{"compound": "In4YGaAl6N12", "space_group": "P1", "system": "neutral Ga-on-In antisite (site 1 of 4), 24-atom cell, from the pure elements", "method": "r2SCAN+D3(BJ)", "E_form [eV]": -0.91}
{"compound": "Sn3S2Se4", "space_group": "C2/m, monoclinic", "method": "PBE+D3(BJ)", "mean interlayer spacing ⟨d⟩ [angstrom]": 5.955}
{"compound": "cobalt", "system": "(0001)-cut slab, roughly 8 Å in thickness, outermost Co sites occupied by Fe", "method": "RPBE", "net spin moment [μB per atom]": 2.17}
{"compound": "GeSi4", "space_group": "C2/m", "system": "As substituting for Ge, 1 in 6", "method": "revTPSS", "remark": "doubtful: it includes the strain energy of another functional's geometry", "substitution energy [eV]": 0.47}
{"compound": "CdCu3S4", "space_group": "P3m1, trigonal", "system": "neutral vacancy on the copper sublattice (site 2 of 3), cell size N_atoms = 32", "method": "GGA-PBEsol", "average outward displacement of the defect's nearest neighbors [angstrom]": 0.092, "maximum atomic displacement in the host lattice [angstrom]": 0.182}
{"compound": "CdZnCl4", "space_group": "C2/m", "system": "sheet, 2 layers", "method": "PBE+D3(BJ)", "CBM depth below vacuum [eV]": 3.92}
{"compound": "Ga4AlAs5", "space_group": "R3m, rhombohedral", "system": "iron substitutional on gallium (site 3 of 4), site fraction 1/12", "method": "revPBE", "remark": "doubtful: the moment doesn't fit the electron count, so bands are partly filled on this k-mesh", "net magnetic moment of the simulation cell (spin only) [μ_B]": 3.937, "maximum local spin moment [μ_B]": 2.935}
{"compound": "WIrO4", "space_group": "I4_1md, tetragonal", "method": "PW91", "remark": "doubtful: it includes the strain energy of another functional's geometry", "E_form [eV atom⁻¹]": -1.40}